intermetallic Al3Ni2 in P4/mmm, on the lattice of Fe3Ni2
functional: revTPSS
N(E) within ~0.2 eV of E_F: 0.377 states/eV per atom

Ta2NbWC4 (tantalum niobium tungsten carbide) in P-6m2, -3% biaxial strain in the (0001) plane
functional: PBE
N(E) within ~0.2 eV of E_F: 0.628 states/eV per atom
energy relative to the unstrained structure: 45.97 meV/atom
average in-plane stress (tensile positive): -22.93 GPa